Computed values

| compound | symmetry | system | functional | remark | result |
|---|---|---|---|---|---|
| AlN | P6₃mc, No. 186 | PKA on the N sublattice, wurtzite phase, primary knock-on atom with 4 Al nearest neighbors, 192-atom simulation cell, T = 0 K, initial velocity along [0.45 -1 0.55 0.56], 32° from the vector to a nearest neighbor, aimed 1.0 Å wide of the Al atom 1.6 Å ahead, one 22.6 eV recoil event | r2SCAN molecular dynamics | - | final number of aluminum vacancies (V_Al) 0.00; final number of nitrogen vacancies (V_N) 1; number of surviving interstitials, off-site atoms and antisites 2; number of replacement atoms (excluding antisites) 0.00; final PKA displacement 3.7 Å |
| the gas-phase dissociative electron attachment e⁻ + HfMeCl3 → HfCl3 + CH3⁻ | - | - | r2SCAN-D4//ωB97X-D3(BJ) | not checked against measurements | thermochemical reaction threshold ΔE(0 K) 3.33 eV |
| amorphous ternary oxide containing indium and zinc in a mole ratio of 1 to 3 | - | Zn atom (bonded to 4 O; 3.46 Å from the defect) at an O vacancy holding one H (charge +1; as H on metal; the missing O was bonded to 1 In and 3 Zn; nearest metals Zn at 2.0 Å, Zn at 2.0 Å, In at 2.4 Å, Zn at 2.4 Å and Zn at 3.2 Å) | r2SCAN | not checked against measurements; a learned potential made the glass; without the cell's charged background, about 0.2 eV higher per unit of positive charge; with the core hole its sign may differ | initial-state zinc 1s core-electron binding energy minus its mean value in the film without defects 0.15 eV; ΔEB(Zn 1s, initial state) with respect to the same site in the defect-free cell 0.06 eV |
| solid Al2(tBu)4(N2H4)(N2H2) | - | molecular solid, space group: C2/c, formula units per primitive cell: 2 | r2SCAN+rVV10//rev-vdW-DF2 | the same calculation in rev-vdW-DF2 missed its lab check on differences between like compounds | static-lattice sublimation energy 205.6 kJ/mol; subl. enthalpy (298 K, ΔE_static − 2RT approximation) 200.6 kJ/mol |
| Si | - | C substitutional paired with a vacancy, spin-polarized, total moment 1 μB at charge state -1 and 0 μB at charge state -2 | HSE06 | the spin is unsure | ε(1-/2-) − Ev 1.02 eV; Ec − ε(1-/2-) 0.12 eV |
| Nb(N(CH₃)₂) on the Si-terminated NbSi₂(10-12) surface | - | - | rev-vdW-DF2 | - | net charge of the adsorbed species by Bader analysis 0.75 e; work function change upon adsorption at one adsorbate per 1.53 nm² -0.71 eV; highest harmonic vibrational frequency of the adsorbate 3013 cm-1 |
| amorphous HfO₂ surface with an OH density of 6.7 nm⁻² | - | reaction O-H* + AlCl3 → O-AlCl2* + HCl (first ligand exchange), in-plane supercell area 1.19 nm² | r2SCAN+rVV10 | not checked against measurements; one patch of a glass that a learned potential made | overall reaction energy, from separated reactants to separated products -1.67 eV; overall reaction energy at the best site found, separated reactants to separated products -1.97 eV; energy of reaction from isolated reactants to adsorbed products, before any product desorbs -2.17 eV; desorption energy of the gaseous product 0.50 eV |
| interstitial hydrogen in amorphous In₂O₃ | - | q = -1, H–In = 1.89 and 2.04 Å, nearest O at 2.60 Å from H | r2SCAN | a learned potential made the glass; this method's wavenumbers just missed their lab check | ω_max of H (harmonic) 1318 cm-1; QB(H) -0.46 e |